- hexagonal Zr$_{2}$MnNi$_{3}$ (P6$_{3}$/mmc, #194): r2SCAN meta-GGA bulk elastic modulus 153 GPa
- tetragonal CoRu$_{2}$Ir$_{9}$ (P4/mmm, #123): r2SCAN meta-GGA bulk elastic modulus 350 GPa
- K3PO3S (R3c): r2SCAN meta-GGA bulk elastic modulus 31 GPa
- moganite-type AlPO$_{4}$: r2SCAN meta-GGA bulk elastic modulus 23 GPa [measured: AlPO4 (α-quartz type, P3121): bulk modulus = 29.3 GPa (298 K, adiabatic, Hill average from single-crystal constants, ultrasonic pulse)]
- MgPt4Ga2Al (R-3m): r2SCAN meta-GGA bulk elastic modulus 148 GPa
- tetragonal Rh$_{4}$CuGa$_{5}$ (P4/mmm, #123): r2SCAN meta-GGA bulk elastic modulus 188 GPa
- tetragonal FeNi$_{2}$Zn (P4/mmm, #123): r2SCAN meta-GGA bulk elastic modulus 176 GPa
- ULi₃S₄ (I4/mmm): r2SCAN meta-GGA bulk elastic modulus 53 GPa
- monoclinic GaZr$_{5}$S$_{8}$ (C2/m, #12): r2SCAN meta-GGA bulk elastic modulus 54 GPa
- tetragonal MgNb$_{4}$Ir$_{5}$ (P4/mmm, #123): r2SCAN meta-GGA bulk elastic modulus 231 GPa
- monoclinic Ge$_{3}$MoF$_{9}$ (Cc, #9): r²SCAN+U bulk elastic modulus 12 GPa
- hexagonal Zr$_{5}$Ga$_{3}$O (P6$_{3}$/mcm, #193): r2SCAN meta-GGA bulk elastic modulus 136 GPa
- cubic Ba$_{2}$SmNbO$_{6}$ (Fm-3m, #225): r2SCAN meta-GGA bulk elastic modulus 145 GPa
- C10H8Br2HgN2S2 (C2/c): r²SCAN+rVV10 bulk elastic modulus 11 GPa
- orthorhombic KFeCl$_{4}$ (Pnna, #52): r²SCAN+U+rVV10 bulk elastic modulus 14 GPa
- BiTiSbO6 (P312): r2SCAN meta-GGA bulk elastic modulus 149 GPa